First-principles data

Calculations on a Ga atom (bonded to 4 O; 3.72 Å from the defect) at interstitial H (charge +1; as a hydroxyl; nearest metals Zn at 2.4 Å, In at 2.5 Å, Zn at 2.5 Å, Ga at 2.6 Å and Zn at 2.7 Å) in amorphous mixed oxide of indium, gallium and zinc in the atomic proportions 3:2:1 with r2SCAN (remark: not checked against measurements; a learned potential made the glass; without the cell's charged background, about 0.2 eV higher per unit of positive charge; with the core hole its sign may differ) yield a Ga 1s binding energy shift in the initial-state approximation, relative to the Ga mean in the pristine film of 0.31 eV and a defect-induced initial-state shift in the Ga 1s binding energy of the same atom of 0.06 eV.